Simulation summary

## α-cristobalite SiO2(101) with 4.9 single silanols per nm², etch step (*O)3TiF + HF(g) → (*O)2TiF2···*OH (HF adding across the Ti-O back bond; Ti in place of the reacting Si atom), 1.63 nm² cell
r2SCAN+rVV10 results
dipole change Δμ per cell along the outward surface normal (adsorbed-product state minus starting surface): -0.14 e Å

## otherwise hydrogen-terminated Si(111) surface, reaction SiH3CH3(g) → SiH3* + CH3* (dissociative adsorption) at two neighbouring top atoms (bare Si and bare Si), 1.15 nm² slab cell
transition-state theory on rev-vdW-DF2//r2SCAN+rVV10 results
remark: r2SCAN+rVV10 missed its lab check on barriers
log10(rate/s⁻¹) per free site from the gas at 1 Torr, 400 °C: -2.3
log10(rate/s⁻¹) per free site from the gas at 1 Torr, 600 °C: -1.3
log10(rate/s⁻¹) per free site from the gas at 1 Torr, 800 °C: -0.6
log10(rate/s⁻¹) per free site from the gas at 1 Torr, 1000 °C: -0.1
log10 of the rate constant in s⁻¹ from the adsorbed state at 400 °C: 4.2
log10 of the rate constant in s⁻¹ from the adsorbed state at 600 °C: 5.9

## chlorinated (1̄11) facet of m-HfO₂ carrying 9.2 Cl per square nanometre, reaction Hf* + Cl* + HBr(g) → HfBr* + HCl(g) at a top Hf atom (originally bonded to 4 O and 3 Cl), lateral cell area of 1.31 nm²
HSE06-D3(BJ)//r2SCAN+rVV10 results
remark: not checked against measurements; includes the strain of a crowded layer; may include a rearrangement of the surface
reaction energy ΔE for taking up the ligand: 0.03 eV

## low-density amorphous InGaZnO₄ (4.75 g/cm³), O atom (bonded to 2 In and 1 Ga at 1.90 to 2.14 Å), non-defective cell, melt-quench realization 5
HSE06 on r2SCAN geometries results
remark: such values missed their lab check; a learned potential made the glass
nuclear quadrupole coupling constant C_Q of ¹⁷O: 3.34 MHz

## CH₂NH(ads) → CHNH(ads) + H(ads) on Al₃Sc(111) with mixed Al/Sc termination
harmonic transition-state theory on optB88-vdW//rev-vdW-DF2 results
remark: the same calculation in rev-vdW-DF2 missed its lab check on barriers
log₁₀ of the forward rate constant kf (s⁻¹) at 200 °C: 7.0
log₁₀ of the forward rate constant kf (s⁻¹) at 300 °C: 8.0
log₁₀ of the forward rate constant kf (s⁻¹) at 400 °C: 8.7
log10 kb (s⁻¹ per site, unit coverages) at 300 °C: 8.1
log10 of the reaction probability per incident gas molecule at 300 °C: 0.0

## bare Ru(0001) surface, reaction AlMe3 → AlCH3* + CH3* + CH3* (in which further bonds part too; AlMe3 = trimethylaluminium), 10 Pa gas pressure, 1.01 nm² cell
transition-state theory on optB88-vdW//r2SCAN+rVV10 results
remark: r2SCAN+rVV10 missed its lab check on sticking probabilities; an upper limit; no saddle was found
log10 of the reaction probability at 250 °C: 0.0

## amorphous indium-gallium oxide (3:1 In:Ga), O atom (bonded to 3 In; 2.96 Å from the defect) at an O vacancy (charge 0; the missing O was bonded to 3 In; nearest metals In at 1.7 Å, In at 2.0 Å, In at 2.1 Å, In at 3.7 Å and In at 3.7 Å)
HSE06 on r2SCAN geometries results
remark: such values missed their lab check; a learned potential made the glass; the structure isn't a minimum in HSE06; it may ionize in a larger cell
nuclear quadrupole coupling constant C_Q of ¹⁷O: 5.86 MHz

## dissociative electron capture by gaseous CoHF₂ to give CoF₂ + H⁻
PBE0-D3(BJ)//ωB97X-D3(BJ) results
remark: not checked against measurements
0 K thermochemical threshold energy: 0.59 eV

## Ba₃Pb₅ (space group Cmcm, no. 63), DFT-r2SCAN optimised structure, b0 < a0 < c0
PBEsol results
average Fermi velocity: 3.61 ×10⁵ m/s

## a-Ga₂O₃, Ga atom (with a share of the trapped electrons; neighbours O at 1.87, 2.00, 2.02 and 2.16 Å; nearest metal Ga at 2.40 Å; 3.44 Å from the defect) at interstitial H (charge -1; as a hydroxyl; nearest metals Ga at 2.5 Å, Ga at 2.5 Å, Ga at 2.6 Å, Ga at 2.7 Å and Ga at 2.7 Å)
HSE06 on r2SCAN geometries results
remark: such values missed their lab check; a learned potential made the glass; metals trap two of the electrons, and in HSE06 such forms are almost never as stable as charge +1; includes a lasting rearrangement of the glass
⁷¹Ga quadrupolar coupling constant C_Q: -42.4 MHz
electric field gradient asymmetry parameter: 0.30

## W(110) clean surface, reaction Hf(NMe2)4 → Hf(NMe2)3* + NMe2* (dissociative adsorption), 1.13 nm² slab cell
RPBE//r2SCAN+rVV10 results
remark: not checked against measurements
adsorption energy before reaction (negative if bound): -0.20 eV
ΔE_rxn from the separated reactants to the product: 0.19 eV
energy of the product at the best site found, relative to the separated reactants: -0.40 eV

## bare Mo(110) surface, tetrakis(dimethylamido)molybdenum adsorbed on a full inhibitor layer of (dimethylamino)trimethylsilane (bound by SiMe3(NMe2) → SiC5H14N* + ½ H2; 2.0 per nm²), lateral cell area: 1.54 nm²
rev-vdW-DF2//r2SCAN+rVV10 results
remark: not checked against measurements
adsorption energy for molecular (undissociated) adsorption, negative if favorable: -0.54 eV

## third intermediate in the aqueous cleavage of the Si-O bond of SiF3-OSi(OH)3 (a cluster model of SiO2) by H2PO4⁻, 3 further explicit waters, etchant at 1 mol/L, associative path; at this point: adduct
ωB97M-V/SMD//B3LYP-D4 results
Si-O Wiberg bond order (bond to the leaving group): 0.56
intrinsic atomic orbital partial charge on the central silicon atom: 1.93 e
intrinsic atomic orbital (IAO) charge of the departing oxygen: -1.04 e

## saddle point of the gas-phase HfCl₄ + Si(NH₂)(OSiH₃)₃ → Hf(NH₂)Cl₃ + SiCl(OSiH₃)₃ reaction, singlet path; second reactant: a molecular model of an amino group on oxide; surface modeled: silicon oxynitride
ωB97X-D3(BJ) results
remark: another of the model's groups binds in the highest saddle, which may lie too low
bond-forming Si···Cl distance: 2.23 Å
Mayer bond order of the developing silicon–chlorine bond: 0.77

## monolayer of MoSe₂ atop a polar Ga₂Se₃ monolayer isostructural with α-In₂Se₃, 2×2/√3×√3 interface, twist θ = 30°, polar sheet strained to commensurability, its P toward MoSe₂, contact on its CN = 4 side
optB86b-vdW results
remark: not checked against measurements
interlayer binding energy: 18.25 meV Å⁻²
perpendicular distance between facing atomic planes of neighbouring layers: 3.470 Å
electrostatic potential jump across the slab, top minus bottom vacuum: 1.048 V

## the aqueous conversion of [In(C2H7O7P2)(H2O)4]²⁺ (octahedral, singlet, ligand bound by 2 phosphoryl O, protonated at alcohol O and phosphoryl O ×3) to [In(C2H7O7P2)(H2O)6]²⁺ (pentagonal bipyramidal, singlet, ligand bound by 1 phosphoryl O, protonated at alcohol O and phosphoryl O ×3), balanced by liquid water; ligand, in any protonation state: 1-hydroxyethane-1,1-diphosphonate
r2SCAN-D4/SMD//B3LYP-D4 with no outer waters results
remark: not checked against measurements
ΔG°(25 °C): 25.3 kJ mol⁻¹